{"compound": "diffusion of the N vacancy along the (10-12) twin boundary in WC-type TaN", "method": "GGA-PBEsol", "remark": "not checked against measurements", "segregation energy referenced to the identical defect in bulk TaN (negative values favor segregation) [eV]": -1.79}